Crystal, Symmetry, System, Functional, Remark, Magnetic moment per atom [μB per atom], observed
Ru2Co3Ni5 intermetallic, "P-6m2, No. 187", -, PBE, -, 0.70, -
Sr2RhO2S2, "Imm2, No. 44", -, PBE, -, 0.12, -
rutile VO2, -, -2% [001] uniaxial strain, LDA, -, 0.00, -
Mn6RuPtN2, P4/mmm, -, WC, doubtful, 1.04, -
Ni, "Fm-3m, No. 225", -, PBE, -, 0.65, "saturation moment per atom = 0.616 μB (fcc, ground state, T = 0)"
BeCo2Si (beryllium cobalt silicide), "Fm-3m, No. 225", cell parameters taken from MnCo2Si, PBEsol, -, 0.00, -
CuSnO3 (copper tin oxide), "R32, No. 155", -, RPBE, "doubtful: the run may have ended in a false, metastable or unconverged electronic or spin state", 0.00, -
ZnNi2O4, Fd-3m, spins ferromagnetic, LDA, -, 0.26, -
MoTi2Cr2N5 (molybdenum titanium chromium nitride), "R3m, No. 160", -, PBEsol, -, 0.45, -
BaCaMn2Bi4, P4mm, +1% biaxial strain in the (100) plane, PBEsol, not the ground state, 0.97, -
Zr9Cr4Fe intermetallic, "P63/mmc, No. 194", -, PBE, -, 0.12, -
TiNb3Co4 intermetallic, "P4/mmm, No. 123", -2% (001) biaxial strain, LDA, -, 0.00, -
Ca3MnReSe7 (calcium manganese rhenium selenide), "I4mm, No. 107", -, revPBE, -, 0.35, -
Fe4SeTe3, P-6m2, -, AM05, -, 0.86, -
MnCoP (manganese cobalt phosphide), "P-62m, No. 189", -, PBEsol, -, 1.00, MnCoP (Pnma): saturation moment per atom = 1 μB (approximate)
KLiMn3O6 (potassium lithium manganese oxide), "C2, No. 5", -, PBEsol, "doubtful: the run may have ended in a false, metastable or unconverged electronic or spin state", 0.45, -
Li2CrCoP2 (lithium chromium cobalt phosphide), "P-4m2, No. 115", -, WC, -, 0.29, -
CoAl intermetallic, "R-3m, No. 166", +1.5% [11-20] uniaxial strain, LDA, -, 0.25, -
Cs2MnTe2 (cesium manganese telluride), "Ibam, No. 72", -, LDA, -, 1.00, -
CoZnO2 (cobalt zinc oxide), "P3m1, No. 156", "ordering with P3m1 symmetry, 17% of pairs unlike", PBE, -, 0.73, -
MnFCl, "F-43m, No. 216", -, PBEsol, not the ground state, 1.67, -
CoNi3O4 (cobalt nickel oxide), "Cmmm, No. 65", +1% [001] uniaxial strain, r²SCAN+rVV10, -, 1.12, -
AuVO2 (gold vanadium oxide), "R-3m, No. 166", -, HSE06, -, 0.26, -
VO2F, "P4/mmm, No. 123", cell parameters taken from NbO2F, r2SCAN, -, 0.00, -